Calculated properties

* Cs1 O5 Sb1 Sr2 in Immm, orthorhombic: PBEsol median energy of optical transitions 8.784 eV